Calculated properties

HSE06 predicts that ZnH2Cl2 (P42/mmc) has a calculated E_g of 6.21 eV.
HSE06 predicts that CsCmSe2 (R-3m) has a calculated E_g of 2.59 eV.
r²SCAN+rVV10 gives TaF5 (tantalum(V) fluoride) (C2/c) a calculated E_g of 5.80 eV.
HSE06 predicts that RbS8V4 (C2/m) has a calculated E_g of 0.37 eV.
r²SCAN+rVV10 gives AgBr4Te (Cccm) a calculated E_g of 0.00 eV.
HSE06 predicts that Li3PuSe6Ti2 (C2/m) has a calculated E_g of 0.78 eV.
r2SCAN predicts that LaPdAuGa2 (P4/nmm) has a calculated E_g of 0.00 eV.
r²SCAN+rVV10 predicts that AsAuTe2 (P4/mmm) has a calculated E_g of 0.00 eV.
HSE06 gives Al6CrO16Sr4 (I-4m2) a calculated E_g of 4.07 eV.
HSE06 gives SrAl2Sb2 (R-3m) a calculated E_g of 0.32 eV.
HSE06 gives I6MgMn2 (C2/m) a calculated E_g of 3.46 eV.
HSE06 gives FLa6N5 (C2/m) a calculated E_g of 0.00 eV.
HSE06 gives C13H18ClNO2S (P-1) a calculated E_g of 5.15 eV.
HSE06 gives Ag3CuF8Li3 (C2/m) a calculated E_g of 3.59 eV.
r²SCAN+rVV10 gives NOSn2Sr6 (Fm-3m) a calculated E_g of 0.00 eV.
HSE06 predicts that NaTeO2Br (P21/m) has a calculated E_g of 3.31 eV.
HSE06 gives Ni5Pd2Pt5 (C2/m) a calculated E_g of 0.00 eV.
GW (G0W0 from r²SCAN) predicts that NaC2O3N2H3 (P21/m) has a calculated E_g of 4.70 eV.
GW (G0W0 from HSE06) predicts that CdSnSbAs (Cc) has a calculated E_g of 0.16 eV.
HSE06 predicts that GaPo2Y (R-3m) has a calculated E_g of 0.34 eV.
HSE06 gives Ni2SSe (P3m1) a calculated E_g of 0.00 eV.
HSE06 gives K2NiO6P2 (R-3m) a calculated E_g of 4.99 eV.
HSE06 predicts that CoCuLa2O6 (P21/c) has a calculated E_g of 1.57 eV.
HSE06 gives CrS4Ti2 (C2/m) a calculated E_g of 0.11 eV.